crystal, space group, theory, result
CdSn3O4, Amm2, rVV10, density of states within about 0.2 eV of the Fermi level 0.044 states/eV per atom
Fe2Rh, Fd-3m, DFT (r2SCAN), density of states within about 0.2 eV of the Fermi level 1.038 states/eV per atom; spin polarisation near the Fermi level -75.12 %; largest spin moment on one atom 2.871 μB